Computed values

[RPA@PBEsol] Sn2FeMn (space group No. 123) (remark: not the ground state; doubtful: it includes the strain energy of another functional's geometry): ΔE_f = 0.3 eV per atom
[WC] HgCu2SiSeTe3 (space group No. 8) (remark: doubtful: it includes the strain energy of another functional's geometry): ΔE_f = -0.1 eV per atom